{"compound": "SiH2I adsorbed on Si-terminated Mo3Si(110) precovered with 8.9 Si per nm²", "system": "1.35 nm² cell", "method": "r2SCAN+rVV10//rev-vdW-DF2", "remark": "the same calculation in rev-vdW-DF2 missed its lab check on clean surfaces", "E_f [SiH4(g)/HI(g)/H2(g) reference] [eV]": -1.76}
{"compound": "Al4Sb3As", "space_group": "P-43m", "system": "O on Sb's site, an ordered alloy", "method": "r2SCAN+rVV10 with HSE06 band edges", "remark": "this method missed its lab check on levels", "zero-phonon line (ZPL) for hole capture at q = 0 [eV]": 0.74, "relaxation energy for hole capture in charge state 0 [eV]": 0.51, "avg. phonon energy (h⁺ capture at q = 0) [meV]": 25, "lower bound to the Huang-Rhys S factor for hole capture at a centre in charge state 0": 20.1, "classical barrier for nonradiative hole capture in charge state 0 [eV]": 0.03}
{"compound": "(101) surface of α-cristobalite SiO2 with 4.9 Q³ silanols/nm²", "system": "band of the antisymmetric C-H stretch of CH3 bonded to N (the lower in wavenumber of 2 such; 3 modes per cell) at the reacting site after the step O-SiMe3* + Sn(NMe2)4 → O-Sn(NMe2)3* + SiMe3(NMe2) (earlier: SiMe3(NMe2) binds at O-H and loses NMe2 as HNMe2), 1.6 nm² cell", "method": "r2SCAN+rVV10", "remark": "not checked against measurements; the product may have lower forms", "out-of-plane IR intensity per cell [km/mol]": 18}
{"compound": "hydroxylated α-Al2O3(0001), with 15.3 bridging OH per nm²", "system": "reaction O-AlEt2* + O3 → O-AlEt(CH2CH2-OOOH)* (oxidant's insertion; following O-H* + AlEt3 → O-AlEt2* + C2H6; the grafted Al is bonded to one O and one OH of the surface), 1.37 nm² cell", "method": "HSE06-D3(BJ)//r2SCAN+rVV10", "remark": "not checked against measurements", "reaction energy with the separated reactants as the zero of energy, to the product [eV]": -2.32, "energy of reaction from isolated reactants to product, at the best site identified [eV]": -2.69}
{"compound": "aluminium nitride (AlN)", "system": "Y–Ca complex (Y_Al–Ca_Al), charge +1, spin 1, about Cs symmetry, nucleus: Al with 4 N at 1.85 to 1.95 Å, 1.95 Å from the atom with the most spin, mean of 2 alike", "method": "HSE06 hybrid DFT", "remark": "the isotropic part lacks core polarization", "smallest-magnitude principal value of the ²⁷Al hyperfine tensor [MHz]": -9.61, "principal ²⁷Al hyperfine coupling of second-largest magnitude [MHz]": -10.8, "largest-magnitude principal component of A(²⁷Al) [MHz]": -11.2}
{"compound": "Si(100)(2×1) with 0.5 ML OH and 0.5 ML H paired on each dimer, with OH confined to one side of the row", "system": "O atom (in a molecule with no bond to the surface; bonded to C and Si; accepting 2 H bonds from O) of intact adsorbed SiMe3(OMe), coverage 0.85 per nm²", "method": "r2SCAN+rVV10", "remark": "the surface is metastable, as it has a lower form", "r(O-C) [Å]": 1.43, "r(O-Si) [Å]": 1.69, "closest H···acceptor contact distance in hydrogen bonds received from O–H groups [Å]": 1.79, "vertical offset Δz from the highest non-H atom of the pre-adsorption surface [Å]": 1.8}
{"compound": "one sulfur atom introduced into the amorphous TiSi structure", "system": "mean over cells, no tunneling", "method": "r2SCAN + harmonic transition-state theory", "remark": "not checked against measurements; a site's energy may be too low, if the glass itself settled; a most stable site has a host atom moved to another place, and a lower one may have been missed; one hop may have a higher saddle; an unconverged hop may be higher; for H in metallic glasses such barriers are mostly above the measured ones; a learned potential made the glass; may be off by several orders of magnitude", "decadic logarithm of the 25 °C diffusion constant in m²/s": -55.1, "decadic logarithm of the 100 °C diffusion constant in m²/s": -45.4, "decadic logarithm of the 400 °C diffusion constant in m²/s": -28.1}
{"compound": "cubic boron nitride (BN)", "space_group": "F-43m, #216", "system": "H–S complex (H_i–S_N), charge +1, spin 1/2, about Cs symmetry, nucleus: H with 1 N at 1.03 Å and 1 B at 1.34 Å, part of the defect, 1.34 Å from the atom with the most spin", "method": "HSE06 hybrid DFT", "remark": "this charge is never the stable one", "weakest principal component of the ¹H hyperfine interaction [MHz]": 75.0, "intermediate-magnitude principal value of the ¹H hyperfine tensor [MHz]": -83.7, "largest-magnitude eigenvalue of A(¹H) [MHz]": -87.4}
{"compound": "GaN(10-10) with OH singly capping each uppermost Ga and H singly capping each uppermost N, 6.1 OH per nm² of which are substituted by F", "system": "0.99 nm² cell", "method": "r2SCAN+rVV10", "number of cleaved back bonds in the supercell": 0}
{"compound": "elementary step SiHCl3* → SiHCl2* + Cl* on tetragonal WSi2(112) (Si termination) with CO pre-adsorbed at 9.6 per nm²", "system": "1.24 nm² cell", "method": "rev-vdW-DF2", "remark": "this method missed its lab check on clean surfaces' barriers; the layer has a lower arrangement that the search missed; the surface itself rearranges; counts from the reactant's rearranged layer; the top may be too high, as its layer is in a higher form than the reactant's; the search may have missed a lower arrangement of the layer; may include a further rebuilding of the surface; the layer is metastable", "E_TS relative to the gas-phase reactant [eV]": 0.78}
{"compound": "TiSi2O6 in the amorphous state", "system": "one H2O molecule, at one cell's lowest site, centred 2.32 Å from the nearest atom of the undisturbed glass, closest contact H to O 1.58 Å", "method": "rev-vdW-DF2 on r2SCAN+rVV10 geometries", "remark": "not checked against measurements; a learned potential made the glass", "solution energy E_sol (gas-phase reference, negative = bound) [eV]": -0.92}
{"compound": "silicon-rich hydrogenated amorphous silicon nitride (SiN:H) with 13% H (modelled as Si52N56H16)", "system": "reaction Si-H + HBr → Si-Br + H2 of one molecule with one Si-H bond, at one 1.48 Å bond picked for a low transition state, with the attacked Si bonded to 1 H and 3 N, and the leaving H to 1 Si", "method": "rev-vdW-DF2 on r2SCAN+rVV10 geometries", "remark": "the same calculation in r2SCAN+rVV10 missed its lab check on reaction energies; the glass is a bond-switching model", "E_products − E_reactants (free molecule and empty glass as reactants, byproduct removed to the gas phase) [eV]": -0.64}
{"compound": "In-Ga-Zn oxide (amorphous, 1:3:2 metal atomic ratio)", "system": "O atom (bonded to 1 In and 3 Ga; 3.11 Å from the defect) at interstitial H (charge -1; as H on metal; nearest metals Ga at 1.6 Å, Zn at 1.8 Å, Ga at 3.1 Å, In at 3.2 Å and Ga at 3.3 Å)", "method": "r2SCAN meta-GGA", "remark": "not checked against measurements; a learned potential made the glass; usually not the lowest form at this charge; without the cell's charged background, about 0.2 eV higher per unit of positive charge; with the core hole its sign may differ", "initial-state chemical shift of the O 1s binding energy from its mean in the defect-free film [eV]": 0.20, "initial-state contribution to the O 1s binding energy shift, referenced to the same atom with no defect present [eV]": 0.16}
{"compound": "2H-WSe2 (P63/mmc) with Cl on 2.08% of the Se sites (6.7×10²⁰ cm⁻³)", "system": "bulk layered crystal, periodic array of neutral dopants, at the undoped r2SCAN+rVV10 lattice, no spin-orbit coupling", "method": "TASK on r2SCAN+rVV10 geometries", "remark": "not checked against measurements", "majority-spin energy shift due to doping of the lowest-lying state of the split conduction band bottom [eV]": -0.188, "spectral weight of the lowest CBM-derived majority-spin level [%]": 26, "energy change from undoped to doped crystal for the second-lowest majority-spin sublevel of the conduction band minimum [eV]": -0.018, "spectral weight of level 2 (second-lowest in energy) of the split conduction band edge, majority spin [%]": 69}
{"compound": "bare wurtzite ZnO(10-10)", "system": "F atom (in F5W; bonded to W, and to Zn of the surface) of the adsorbed product of the step WF6 → WF5* + F*, coverage 0.75 per nm²", "method": "r2SCAN on r2SCAN+rVV10 geometries", "remark": "the product may have lower forms", "atoms-in-molecules (AIM) charge on F in the ground state [e]": -0.69}
{"compound": "ferroelectric orthorhombic (Pca2_1) Hf0.5Zr0.5O2(111) sandwiched between short-circuited Rh(111) electrodes", "system": "6 cation planes thick, ordered alloy, fcc Rh strained to fit the film, abrupt single-domain model, polarization counted from cubic fluorite, with 1/2 O removed for each outermost cation at its top interface, polarized toward the top interface", "method": "r2SCAN+rVV10", "remark": "not checked against measurements", "out-of-plane electric field E_film (negative if opposed to the polarization P) [MV/cm]": -0.8}